r2SCAN+D3(BJ) run on ordered In0.5Ga0.5S, ultrathin sheet, bilayer, parallel stacking, S over S (remark: doubtful) finished: electron affinity = 4.72 eV
DFT-LDA run on ZrSSe, ultrathin sheet (remark: doubtful) finished: electron affinity = 5.45 eV